DFT results

Formula; Symmetry; Theory; Result
ZrScSb; P4/nmm; PET-OMAD-S (machine-learned potential); "highest Γ-point phonon frequency of the simulation cell 295.7 1/cm; alloy formation enthalpy from the P4/nmm parent compounds Sc2Sb and Zr2Sb 38.08 meV per atom"
Al3BP4; Pmm2; HSE12s; computed band gap Eg 1.66 eV